Crystal & Space group & Case & Theory & Full width at half maximum of the defect emission at 300 K [eV] & Huang-Rhys factor of the defect \\
\hline
wurtzite aluminium nitride & P63mc, #186 & palladium on the aluminum site & r²SCAN & 0.53 & 6.5 \\